{"formula": "α-cristobalite SiO2(101) surface with 4.9 single silanol groups per nm²", "case": "band of the O-H stretch of hydrogen-bonded OH bonded to Si (the lower in wavenumber of 2 such; one mode per cell) at the reacting site after the step O-H* + RuCpEt(CO)2 → O-Ru(C5H5)(CO)2* + C2H6, cell area 1.6 nm²", "xc": "DFT (PBEsol)", "remark": "such values missed their lab check in r2SCAN+rVV10; the product may have lower forms", "vibrational frequency in the harmonic approximation [cm^-1]": 3216}
{"formula": "monoclinic ZrO2", "sg": "No. 14", "case": "Mg-N pair (Mg_Zr–N_O), charge +3, at a 3-fold site of O, C1 symmetry, local vibrational mode: the highest of 3", "xc": "PBEsol at r2SCAN's lattice", "remark": "its lab check passed, but had no case like this", "vibrational frequency in the harmonic approximation [cm^-1]": 1258}
{"formula": "clean Si(001)-(2×1) surface", "case": "band of the bend of SiH bonded to three Si (2 modes per cell) at the reacting site after the step GeH3CH3(g) → GeH2CH3* + H* (at the two atoms of one dimer (bare Si and bare Si)), cell area 2.4 nm²", "xc": "rev-vdW-DF2", "remark": "the product may have lower forms", "mean harmonic wavenumber weighted by IR intensity [cm^-1]": 592}
{"formula": "AlN(10-10), with one OH on each top Al and one H on each top N", "case": "band of the Hf-Cl stretch of Cl bonded to Hf (2 modes per cell) at the reacting site after the step O-H* + HfCl4 → O-HfCl3* + HCl, 0.9 nm² cell", "xc": "HSE06-D3(BJ)", "remark": "the product may have lower forms; less sure, as it couples to atoms that were held", "mean harmonic wavenumber weighted by IR intensity [cm^-1]": 336}
{"formula": "GaN(10-10) (clean surface)", "case": "band of the antisymmetric Ga-N stretch of NH bonded to three Ga (2 modes per cell) at the reacting site after the step H2O(g) → OH* + H* (at two bonded surface atoms (bare Ga and bare N)), cell area 1.3 nm²", "xc": "rev-vdW-DF2", "remark": "the product may have lower forms; less sure, as it couples to atoms that were held", "mean harmonic wavenumber weighted by IR intensity [cm^-1]": 572}
{"formula": "tetragonal ZrSiO4", "sg": "No. 141", "case": "P-H pair (P_Si–H_i), charge -2, C1 symmetry, local vibrational mode: the 2nd highest of 2, a bend or wag of H across its bond to P", "xc": "HSE06 at r2SCAN's lattice", "remark": "the structure may be metastable in r2SCAN", "vibrational frequency in the harmonic approximation [cm^-1]": 1523}
{"formula": "amorphous InGaZnO4 with 6.9 OH/nm²", "case": "band of the Ga-O stretch of O bonded to Ga and Si (one mode per cell) at the reacting site after the step O-SiH2(NEt2)* + H2O → O-SiH2(OH)* + HNEt2 (earlier: SiH2(NEt2)2 binds at O-H and loses NEt2 as HNEt2), cell area 1.2 nm²", "xc": "DFT (PBEsol)", "remark": "such values missed their lab check in r2SCAN+rVV10; one small patch, and a learned potential made the glass; the product may have lower forms", "vibrational frequency in the harmonic approximation [cm^-1]": 516}
{"formula": "MgO", "case": "Li-N pair (Li_Mg–N_O), charge +3, Cs symmetry, local vibrational mode: the 3rd highest of 3, shared by the defect's Li and N", "xc": "r2SCAN meta-GGA", "remark": "its lab check passed, but had no case like this", "vibrational frequency in the harmonic approximation [cm^-1]": 759, "harmonic frequency ω with nitrogen-15 substituted for the defect's nitrogen-14 atom [cm^-1]": 754, "harmonic frequency with ⁶Li replacing ⁷Li at the defect's Li site [cm^-1]": 802}
{"formula": "hydroxylated α-Al2O3(0001), with 15.3 bridging OH per nm²", "case": "gain peak (mostly the O-H stretch of hydrogen-bonded OH bonded to two Al; the lower in wavenumber of 2 such) in the infrared difference spectrum (after less before, reacting groups only, field normal to the surface, 20 cm-1 line width) of the step O-H* + Si(nPr)Cl3 → O-Si(nPr)Cl2* + HCl, 1.4 nm² cell", "xc": "r2SCAN+rVV10", "remark": "such values missed their lab check in r2SCAN+rVV10; the product may have lower forms", "vibrational frequency in the harmonic approximation [cm^-1]": 3752}
{"formula": "bare Ta(110)", "case": "band of the skeletal bend at CH bonded to two C and Ru (the lower in wavenumber of 2 such; 2 modes per cell) at the reacting site after the step RuCp2 → Ru(C5H5)* + C5H5*, 1.2 nm² cell", "xc": "r2SCAN+rVV10", "remark": "such values missed their lab check in r2SCAN+rVV10; the product may have lower forms", "mean harmonic wavenumber weighted by IR intensity [cm^-1]": 585, "ω_harm (D in place of H) [cm^-1]": 519}
{"formula": "Ru(0001) with no preadsorbed species", "case": "band of the C-C stretch of CH bonded to two C and Ru (mixed with the bend of CH bonded to two C and Ru; the 3rd highest in wavenumber of 3 such; one mode per cell) at the reacting site before the step C5H5* → C5H4* + H* (earlier: Cp is adsorbed alone), cell area 1.0 nm²", "xc": "r2SCAN+rVV10", "remark": "such values missed their lab check in r2SCAN+rVV10", "vibrational frequency in the harmonic approximation [cm^-1]": 940, "ω_harm (D in place of H) [cm^-1]": 733}
{"formula": "hydrogen-covered (100) face of Si0.5Ge0.5 (2×1 phase, one H bound to each dimer atom)", "case": "band of the bend of GeH bonded to three Si (2 modes per cell) at the reacting site before the step Si-H* + Hf(NEtMe)4 → Si-Hf(NEtMe)3* + HNEtMe, cell area 1.2 nm²", "xc": "r2SCAN+rVV10", "remark": "one random arrangement of the alloy", "mean harmonic wavenumber weighted by IR intensity [cm^-1]": 568, "ω_harm (D in place of H) [cm^-1]": 406}
{"formula": "rutile SnO2", "case": "N-Zn pair (N_O–Zn_Sn), charge +2, C1 symmetry, local vibrational mode: the highest of 2 found about its light atoms", "xc": "PBEsol at r2SCAN's lattice", "remark": "its lab check passed, but had no case like this", "vibrational frequency in the harmonic approximation [cm^-1]": 1010}
{"formula": "β-Si3N4(0001) covered with OH (6.0 nm⁻²) and NH (6.0 nm⁻²)", "case": "band of the bend of NH bonded to two Si (the higher in wavenumber of 2 such; one mode per cell) at the reacting site before the step O-H* + SiMe3(NMe2) → O-SiMe3* + HNMe2, cell area 1.5 nm²", "xc": "r2SCAN+rVV10", "remark": "such values missed their lab check in r2SCAN+rVV10", "vibrational frequency in the harmonic approximation [cm^-1]": 1192, "ω_harm (D in place of H) [cm^-1]": 999}
{"formula": "Ir(111) with no preadsorbed species", "case": "loss peak (mostly the O-H stretch of OH bonded to two Ir) in the infrared difference spectrum (after less before, reacting groups only, field normal to the surface, 20 cm-1 line width) of the step OH* → O* + H* (earlier: OH is adsorbed alone), cell area 1.0 nm²", "xc": "r2SCAN+rVV10", "remark": "such values missed their lab check in r2SCAN+rVV10; the product may have lower forms", "vibrational frequency in the harmonic approximation [cm^-1]": 3641}
{"formula": "4H-SiC", "sg": "P63mc", "case": "P on Si's site next to S on C's site, 4H polytype, charge +1, Cs symmetry, local vibrational mode: the highest of 3, mostly of atoms other than the defect's P, in a phonon gap", "xc": "HSE06 at r2SCAN's lattice", "remark": "its lab check passed, but had no case like this", "vibrational frequency in the harmonic approximation [cm^-1]": 696}
{"formula": "bare Mo(110)", "case": "band of the skeletal bend at CH bonded to two C and three Mo (the 5th highest in wavenumber of 5 such; one mode per cell) at the reacting site after the step Pt(MeCp)Me3 → Pt(MeCp)Me2* + Me*, 1.1 nm² cell", "xc": "r2SCAN+rVV10", "remark": "such values missed their lab check in r2SCAN+rVV10; other bonds also changed, which the equation doesn't show; the product may have lower forms", "vibrational frequency in the harmonic approximation [cm^-1]": 311, "ω_harm (D in place of H) [cm^-1]": 285}
{"formula": "cubic In2O3", "case": "C-Ga pair (C_O–Ga_In), charge +4, C1 symmetry, local vibrational mode: the highest of 3 found about its light atoms, an asymmetric O-C-O stretch", "xc": "r2SCAN meta-GGA", "remark": "its lab check passed, but had no case like this; the defect has a further local mode, which wasn't calculated", "vibrational frequency in the harmonic approximation [cm^-1]": 1470, "harmonic frequency with ¹³C substituted for ¹²C at the defect C atom [cm^-1]": 1431, "ω_harm (¹⁶O→¹⁸O, one O at 1.27 Å from defect C) [cm^-1]": 1455}
{"formula": "hexagonal La2O3", "sg": "P-3m1", "case": "interstitial H next to interstitial H, charge 0, C2h symmetry, local vibrational mode: the 3rd highest of 4, mainly a rattling of the whole H2 molecule", "xc": "PBEsol at r2SCAN's lattice", "vibrational frequency in the harmonic approximation [cm^-1]": 690}
{"formula": "fully H-covered Ge(111) surface (one terminal H per first-layer Ge)", "case": "band of the rock of CH3 bonded to Si (the highest in wavenumber of 3 such; 3 modes per cell) at the reacting site after the step Ge-H* + SiMe3(NMe2) → Ge-SiMe3* + HNMe2, cell area 1.2 nm²", "xc": "r2SCAN+rVV10", "remark": "the product may have lower forms", "mean harmonic wavenumber weighted by IR intensity [cm^-1]": 848, "ω_harm (D in place of H) [cm^-1]": 701}
{"formula": "zinc-blende GaP", "sg": "F-43m", "case": "O on P's site next to a vacancy of Ga, charge 0, C3v symmetry, local vibrational mode: the highest of 2, 2-fold degenerate", "xc": "PBEsol at r2SCAN's lattice", "harmonic mode frequency ω (64-site supercell, Brillouin zone sampled at one point) [cm^-1]": 435}
{"formula": "amorphous HfO2 with 6.7 OH/nm²", "case": "band of the symmetric Mo-O stretch of O bonded to Hf and Mo (mixed with the bend of OH bonded to two Hf; 2 modes per cell) at the reacting site after the step O-H* + MoO2Cl2 → O-MoO2Cl* + HCl, cell area 1.2 nm²", "xc": "r2SCAN+rVV10", "remark": "such values missed their lab check in r2SCAN+rVV10; one small patch, and a learned potential made the glass; the product may have lower forms", "mean harmonic wavenumber weighted by IR intensity [cm^-1]": 856, "ω_harm (D in place of H) [cm^-1]": 773}